Calculated properties

r2SCAN run on amorphous InGaZnO4 of low density (5.24 g/cm³), O atom (bonded to 1 In, 1 Ga and 1 Zn; 3.22 Å from the defect) at an O vacancy (charge +2; the missing O was bonded to 2 Ga and 1 Zn; nearest metals Ga at 2.3 Å, Ga at 2.8 Å, Zn at 3.4 Å and In at 4.0 Å) (remark: not checked against measurements; a learned potential made the glass; without the cell's charged background, about 0.2 eV higher per unit of positive charge; with the core hole its sign may differ) finished: O 1s BE shift (initial state only) vs. mean O BE of the defect-free film = 0.39 eV, O 1s binding energy shift in the initial-state approximation, relative to the same atom without the defect = 0.58 eV
r2SCAN run on amorphous In2O3, O atom (bonded to 5 In; to 4 In without the defect; 3.98 Å from the defect) at interstitial H (charge +1; as a hydroxyl; nearest metals In at 2.6 Å, In at 2.6 Å, In at 2.9 Å, In at 3.0 Å and In at 3.2 Å) (remark: not checked against measurements; a learned potential made the glass; without the cell's charged background, about 0.2 eV higher per unit of positive charge; with the core hole its sign may differ) finished: O 1s BE shift (initial state only) vs. mean O BE of the defect-free film = 0.18 eV, O 1s binding energy shift in the initial-state approximation, relative to the same atom without the defect = 0.08 eV
r2SCAN run on amorphous In-Ga-Zn-O (In:Ga:Zn = 5:1:6), O atom (bonded to 4 In; 2.67 Å from the defect) at an O vacancy holding two H (charge +2; as one H on metal and a hydroxyl; the missing O was bonded to 3 In; nearest metals In at 2.0 Å, In at 2.3 Å, In at 2.6 Å, In at 2.9 Å and In at 3.3 Å) (remark: not checked against measurements; a learned potential made the glass; without the cell's charged background, about 0.2 eV higher per unit of positive charge; with the core hole its sign may differ) finished: O 1s BE shift (initial state only) vs. mean O BE of the defect-free film = 0.32 eV, O 1s binding energy shift in the initial-state approximation, relative to the same atom without the defect = 0.31 eV
r2SCAN run on amorphous In-Ga-Zn-O (In:Ga:Zn = 1:1:4), O atom (bonded to 1 In, 1 Ga and 1 Zn; 3.73 Å from the defect) at an O vacancy holding two H (charge +2; as one H on metal and a hydroxyl; the missing O was bonded to 1 Ga and 2 Zn; nearest metals Ga at 1.8 Å, Zn at 1.9 Å, Zn at 2.9 Å, Ga at 3.3 Å and Zn at 3.4 Å) (remark: not checked against measurements; a learned potential made the glass; without the cell's charged background, about 0.2 eV higher per unit of positive charge; with the core hole its sign may differ) finished: O 1s BE shift (initial state only) vs. mean O BE of the defect-free film = -0.14 eV, O 1s binding energy shift in the initial-state approximation, relative to the same atom without the defect = 0.07 eV
r2SCAN run on amorphous indium zinc oxide with an atomic In:Zn ratio of 1:3, O atom (bonded to 2 In and 2 Zn; 2.75 Å from the defect) at an O vacancy holding one H (charge -1; as H on metal; the missing O was bonded to 2 In and 2 Zn; nearest metals Zn at 1.8 Å, In at 2.0 Å, In at 2.3 Å, Zn at 2.4 Å and Zn at 3.3 Å) (remark: not checked against measurements; a learned potential made the glass; it may ionize in a larger cell; metals trap two of the electrons, and in HSE06 such forms are almost never as stable as charge +1; without the cell's charged background, about 0.2 eV higher per unit of positive charge; with the core hole its sign may differ) finished: O 1s BE shift (initial state only) vs. mean O BE of the defect-free film = 0.06 eV, O 1s binding energy shift in the initial-state approximation, relative to the same atom without the defect = -0.08 eV
r2SCAN run on amorphous In-Ga-Zn-O (In:Ga:Zn = 2:1:1), O atom (bonded to 2 In and 2 Zn; to 2 In and 1 Zn without the defect; 2.94 Å from the defect) at an O vacancy (charge 0; the missing O was bonded to 2 In and 1 Ga; nearest metals Ga at 1.6 Å, In at 1.9 Å, In at 2.6 Å, Zn at 2.7 Å and Zn at 2.9 Å) (remark: not checked against measurements; a learned potential made the glass; with the core hole its sign may differ) finished: O 1s BE shift (initial state only) vs. mean O BE of the defect-free film = -0.11 eV, O 1s binding energy shift in the initial-state approximation, relative to the same atom without the defect = 0.05 eV
r2SCAN run on amorphous indium gallium oxide with an atomic In:Ga ratio of 1:5, O atom (bonded to 1 In and 2 Ga; 2.69 Å from the defect) at interstitial H (charge +1; as a hydroxyl; nearest metals Ga at 2.4 Å, Ga at 2.5 Å, In at 2.5 Å, Ga at 2.8 Å and Ga at 2.9 Å) (remark: not checked against measurements; a learned potential made the glass; without the cell's charged background, about 0.2 eV higher per unit of positive charge; with the core hole its sign may differ) finished: O 1s BE shift (initial state only) vs. mean O BE of the defect-free film = 0.16 eV, O 1s binding energy shift in the initial-state approximation, relative to the same atom without the defect = 0.24 eV
r2SCAN run on amorphous In-Ga-Zn-O (In:Ga:Zn = 10:1:1), O atom (neighbours In at 2.13 Å (which has 5 O), In at 2.15 Å (6 O), In at 2.19 Å (5 O), Zn at 2.24 Å (4 O)), defect-free, quenched sample 2 (remark: not checked against measurements; a learned potential made the glass) finished: O 1s BE shift (initial state only) vs. mean O BE of the defect-free film = 0.26 eV
r2SCAN run on amorphous indium zinc oxide with an atomic In:Zn ratio of 2:1, O atom (bonded to 3 In and 1 Zn; 3.28 Å from the defect) at interstitial H (charge +1; as a hydroxyl; nearest metals In at 2.6 Å, Zn at 2.6 Å, In at 2.7 Å, In at 3.1 Å and In at 3.2 Å) (remark: not checked against measurements; a learned potential made the glass; includes a lasting rearrangement of the glass; without the cell's charged background, about 0.2 eV higher per unit of positive charge; with the core hole its sign may differ) finished: O 1s BE shift (initial state only) vs. mean O BE of the defect-free film = 0.91 eV, O 1s binding energy shift in the initial-state approximation, relative to the same atom without the defect = 0.12 eV
r2SCAN run on amorphous In-Ga-Zn-O (In:Ga:Zn = 2:2:1), O atom (bonded to 3 In; 3.36 Å from the defect) at interstitial H (charge +1; as a hydroxyl; nearest metals In at 2.3 Å, In at 2.6 Å, In at 2.7 Å, In at 2.7 Å and Ga at 3.0 Å) (remark: not checked against measurements; a learned potential made the glass; includes a lasting rearrangement of the glass; without the cell's charged background, about 0.2 eV higher per unit of positive charge; with the core hole its sign may differ) finished: O 1s BE shift (initial state only) vs. mean O BE of the defect-free film = -0.15 eV, O 1s binding energy shift in the initial-state approximation, relative to the same atom without the defect = 0.29 eV
r2SCAN run on amorphous In-Ga-Zn oxide (In:Ga:Zn = 4:2:3), O atom (bonded to 4 In; 3.93 Å from the defect) at interstitial H (charge -1; as H on metal; nearest metals Zn at 1.7 Å, Zn at 1.8 Å, In at 2.4 Å, In at 3.2 Å and Ga at 3.2 Å) (remark: not checked against measurements; a learned potential made the glass; usually not the lowest form at this charge; includes a lasting rearrangement of the glass; without the cell's charged background, about 0.2 eV higher per unit of positive charge; with the core hole its sign may differ) finished: O 1s BE shift (initial state only) vs. mean O BE of the defect-free film = -0.12 eV, O 1s binding energy shift in the initial-state approximation, relative to the same atom without the defect = -0.37 eV
r2SCAN run on amorphous gallium zinc oxide with an atomic Ga:Zn ratio of 1:1, O atom (bonded to 1 Ga and 2 Zn; 3.50 Å from the defect) at an O vacancy (charge +2; the missing O was bonded to 1 Ga and 3 Zn; nearest metals Ga at 2.1 Å, Zn at 2.2 Å, Zn at 2.2 Å, Zn at 2.2 Å and Ga at 3.0 Å) (remark: not checked against measurements; a learned potential made the glass; includes a lasting rearrangement of the glass; without the cell's charged background, about 0.2 eV higher per unit of positive charge; with the core hole its sign may differ) finished: O 1s BE shift (initial state only) vs. mean O BE of the defect-free film = -0.03 eV, O 1s binding energy shift in the initial-state approximation, relative to the same atom without the defect = 0.32 eV
r2SCAN run on amorphous In-Ga-Zn-O (In:Ga:Zn = 1:1:2), O atom (bonded to 1 In, 1 Ga and 1 Zn; to 1 In, 1 Ga and 2 Zn without the defect; 1.77 Å from the defect) at interstitial H (charge +1; as a hydroxyl; nearest metals Ga at 2.4 Å, Zn at 2.5 Å, Zn at 2.6 Å, Zn at 2.8 Å and Ga at 2.9 Å) (remark: not checked against measurements; a learned potential made the glass; without the cell's charged background, about 0.2 eV higher per unit of positive charge; with the core hole its sign may differ) finished: O 1s BE shift (initial state only) vs. mean O BE of the defect-free film = 0.24 eV, O 1s binding energy shift in the initial-state approximation, relative to the same atom without the defect = 0.11 eV
r2SCAN run on amorphous In-Ga-Zn oxide (In:Ga:Zn = 5:1:3), O atom (bonded to 3 In and 1 Zn; 3.32 Å from the defect) at an O vacancy (charge 0; the missing O was bonded to 3 In and 1 Zn; nearest metals In at 1.7 Å, In at 1.9 Å, Zn at 2.2 Å, In at 2.7 Å and In at 3.5 Å) (remark: not checked against measurements; a learned potential made the glass; with the core hole its sign may differ) finished: O 1s BE shift (initial state only) vs. mean O BE of the defect-free film = 0.19 eV, O 1s binding energy shift in the initial-state approximation, relative to the same atom without the defect = 0.02 eV
r2SCAN run on amorphous gallium zinc oxide with an atomic Ga:Zn ratio of 2:1, O atom (bonded to 1 Ga and 2 Zn; 3.65 Å from the defect) at interstitial H (charge -1; as a hydroxyl; nearest metals Ga at 2.4 Å, Ga at 2.4 Å, Ga at 2.5 Å, Ga at 2.5 Å and Ga at 2.6 Å) (remark: not checked against measurements; a learned potential made the glass; metals trap two of the electrons, and in HSE06 such forms are almost never as stable as charge +1; without the cell's charged background, about 0.2 eV higher per unit of positive charge; with the core hole its sign may differ) finished: O 1s BE shift (initial state only) vs. mean O BE of the defect-free film = -0.69 eV, O 1s binding energy shift in the initial-state approximation, relative to the same atom without the defect = 0.00 eV
r2SCAN run on amorphous Ga2O3 (a-Ga2O3), O atom (bonded to 3 Ga; 3.04 Å from the defect) at interstitial H (charge +1; as a hydroxyl; nearest metals Ga at 2.3 Å, Ga at 2.6 Å, Ga at 2.7 Å, Ga at 2.8 Å and Ga at 2.9 Å) (remark: not checked against measurements; a learned potential made the glass; includes a lasting rearrangement of the glass; without the cell's charged background, about 0.2 eV higher per unit of positive charge; with the core hole its sign may differ) finished: O 1s BE shift (initial state only) vs. mean O BE of the defect-free film = 0.07 eV, O 1s binding energy shift in the initial-state approximation, relative to the same atom without the defect = 0.04 eV